{"compound": "alpha-Al2O3", "space_group": "R-3c", "system": "F on O's site next to Hf on Al's site, charge -2", "method": "r2SCAN", "remark": "such values missed their lab check", "initial-state O 1s core-level binding energy shift relative to the pristine crystal for an atom 2.3 Å from the defect center [eV]": -1.16, "initial-state O 1s core-level binding energy shift relative to the pristine crystal for an atom 2.5 Å from the defect center [eV]": -0.99, "initial-state O 1s core-level binding energy shift relative to the pristine crystal for an atom 2.6 Å from the defect center [eV]": -0.95, "initial-state E_B(defective) − E_B(pristine) for O 1s, averaged over 2 atoms 2.7 Å from the defect center [eV]": -1.14, "O 1s binding energy shift from the defect-free crystal in the initial-state approximation, for one atom 3.0 Å from the defect centre (lower value of 2 site types at this distance) [eV]": -1.03, "initial-state O 1s core-level binding energy shift relative to the pristine crystal for an atom 3.0 Å from the defect center (higher value of 2 inequivalent site types at that distance) [eV]": -0.60}
{"compound": "HfO4Zr", "space_group": "Pc", "system": "complex of a W dopant on a Hf site and a Sc dopant on a Hf site, defect with net charge +1 in the polar orthorhombic polymorph, (001) planes occupied alternately by hafnium and zirconium", "method": "r2SCAN", "remark": "such values missed their lab check", "initial-state O 1s core-level binding energy shift relative to the pristine crystal for an atom 0.9 Å from the defect center [eV]": 1.55, "initial-state O 1s core-level binding energy shift relative to the pristine crystal for an atom 2.0 Å from the defect center [eV]": -0.04, "initial-state O 1s core-level binding energy shift relative to the pristine crystal for an atom 2.3 Å from the defect center [eV]": -0.09, "initial-state O 1s core-level binding energy shift relative to the pristine crystal for an atom 2.5 Å from the defect center [eV]": 0.82, "O 1s binding energy shift from the defect-free crystal in the initial-state approximation, for one atom 2.6 Å from the defect centre (lower value of 2 site types at this distance) [eV]": 0.40, "initial-state O 1s core-level binding energy shift relative to the pristine crystal for an atom 2.6 Å from the defect center (higher value of 2 inequivalent site types at that distance) [eV]": 0.87}
{"compound": "baddeleyite-type HfO2", "system": "complex of a N interstitial defect and a Ti dopant on a Hf site, charge state +1", "method": "r2SCAN", "remark": "such values missed their lab check", "O 1s binding energy shift from the defect-free crystal in the initial-state approximation, for one atom 1.5 Å from the defect centre (lower value of 2 site types at this distance) [eV]": 2.48, "initial-state O 1s core-level binding energy shift relative to the pristine crystal for an atom 1.5 Å from the defect center (higher value of 2 inequivalent site types at that distance) [eV]": 2.59, "initial-state O 1s core-level binding energy shift relative to the pristine crystal for an atom 2.2 Å from the defect center [eV]": 0.23, "initial-state O 1s core-level binding energy shift relative to the pristine crystal for an atom 2.3 Å from the defect center [eV]": 0.33, "initial-state O 1s core-level binding energy shift relative to the pristine crystal for an atom 2.4 Å from the defect center [eV]": 0.23, "initial-state O 1s core-level binding energy shift relative to the pristine crystal for an atom 2.8 Å from the defect center [eV]": 0.35}
{"compound": "rhombohedral LaAlO3", "space_group": "R-3c", "system": "Mg on Al's site next to interstitial H, charge 0", "method": "r2SCAN", "remark": "such values missed their lab check", "initial-state O 1s core-level binding energy shift relative to the pristine crystal for an atom 1.3 Å from the defect center [eV]": 1.61, "initial-state O 1s core-level binding energy shift relative to the pristine crystal for an atom 1.6 Å from the defect center [eV]": -0.02, "initial-state O 1s core-level binding energy shift relative to the pristine crystal for an atom 2.1 Å from the defect center [eV]": -0.37, "initial-state O 1s core-level binding energy shift relative to the pristine crystal for an atom 2.2 Å from the defect center [eV]": -0.34, "initial-state O 1s core-level binding energy shift relative to the pristine crystal for an atom 2.5 Å from the defect center [eV]": -0.34, "initial-state O 1s core-level binding energy shift relative to the pristine crystal for an atom 2.7 Å from the defect center [eV]": -0.29}
{"compound": "HfO4Si", "space_group": "I4_1/amd", "system": "complex of a H interstitial defect and the O vacancy, charge state -1", "method": "r2SCAN", "remark": "such values missed their lab check", "O 1s binding energy shift from the defect-free crystal in the initial-state approximation, for one atom 2.3 Å from the defect centre (lower value of 2 site types at this distance) [eV]": -0.48, "initial-state O 1s core-level binding energy shift relative to the pristine crystal for an atom 2.3 Å from the defect center (higher value of 2 inequivalent site types at that distance) [eV]": -0.24, "initial-state O 1s core-level binding energy shift relative to the pristine crystal for an atom 2.6 Å from the defect center [eV]": -0.35, "initial-state O 1s core-level binding energy shift relative to the pristine crystal for an atom 2.7 Å from the defect center [eV]": -0.42, "O 1s binding energy shift from the defect-free crystal in the initial-state approximation, for one atom 2.8 Å from the defect centre (lower value of 2 site types at this distance) [eV]": -0.62, "initial-state O 1s core-level binding energy shift relative to the pristine crystal for an atom 2.8 Å from the defect center (higher value of 2 inequivalent site types at that distance) [eV]": -0.11}
{"compound": "alpha-SnO", "space_group": "P4/nmm", "system": "Y on Sn's site next to a vacancy of Sn, charge -1", "method": "r2SCAN", "remark": "such values missed their lab check", "initial-state O 1s core-level binding energy shift relative to the pristine crystal for an atom 3.6 Å from the defect center [eV]": -0.54, "initial-state O 1s core-level binding energy shift relative to the pristine crystal for an atom 3.7 Å from the defect center [eV]": -0.27, "O 1s binding energy shift from the defect-free crystal in the initial-state approximation, for one atom 4.2 Å from the defect centre (lower value of 2 site types at this distance) [eV]": -0.69, "initial-state O 1s core-level binding energy shift relative to the pristine crystal for an atom 4.2 Å from the defect center (higher value of 2 inequivalent site types at that distance) [eV]": -0.23, "initial-state O 1s core-level binding energy shift relative to the pristine crystal for an atom 4.5 Å from the defect center [eV]": -0.27, "initial-state O 1s core-level binding energy shift relative to the pristine crystal for an atom 4.9 Å from the defect center [eV]": -0.38}
{"compound": "ZrSiO4", "space_group": "I41/amd", "system": "vacancy of O next to interstitial H, charge -1", "method": "r2SCAN", "remark": "such values missed their lab check", "initial-state O 1s core-level binding energy shift relative to the pristine crystal for an atom 2.3 Å from the defect center [eV]": -0.20, "initial-state O 1s core-level binding energy shift relative to the pristine crystal for an atom 2.4 Å from the defect center [eV]": -0.41, "initial-state O 1s core-level binding energy shift relative to the pristine crystal for an atom 2.6 Å from the defect center [eV]": -0.31, "initial-state O 1s core-level binding energy shift relative to the pristine crystal for an atom 2.7 Å from the defect center [eV]": -0.42, "O 1s binding energy shift from the defect-free crystal in the initial-state approximation, for one atom 2.8 Å from the defect centre (lower value of 2 site types at this distance) [eV]": -0.51, "initial-state O 1s core-level binding energy shift relative to the pristine crystal for an atom 2.8 Å from the defect center (higher value of 2 inequivalent site types at that distance) [eV]": -0.10}
{"compound": "monoclinic Ga2O3", "system": "complex of a S dopant on an O site and a N dopant on an O site, q = +3, 3-fold coordinated O site, host O–Ga bond lengths 1.84–1.94 Å", "method": "r2SCAN", "remark": "such values missed their lab check", "O 1s binding energy shift from the defect-free crystal in the initial-state approximation, for one atom 4.1 Å from the defect centre (lower value of 2 site types at this distance) [eV]": 1.12, "initial-state O 1s core-level binding energy shift relative to the pristine crystal for an atom 4.1 Å from the defect center (higher value of 2 inequivalent site types at that distance) [eV]": 1.49}
{"compound": "c-In2O3", "system": "complex of a Zn dopant on an In site and a Ga dopant on an In site, defect charge -1, sites: In (6 × O at 2.18 Å) and In (6 × O at 2.13–2.23 Å)", "method": "r2SCAN", "remark": "such values missed their lab check", "initial-state E_B(defective) − E_B(pristine) for O 1s, averaged over 2 atoms 3.5 Å from the defect center [eV]": -0.39, "initial-state O 1s core-level binding energy shift relative to the pristine crystal for an atom 3.6 Å from the defect center [eV]": -0.65}
{"compound": "m-O2Zr", "system": "complex of a H interstitial defect and an Y dopant on a Zr site, charge state 0", "method": "r2SCAN", "remark": "such values missed their lab check", "initial-state O 1s core-level binding energy shift relative to the pristine crystal for an atom 5.1 Å from the defect center [eV]": 0.18}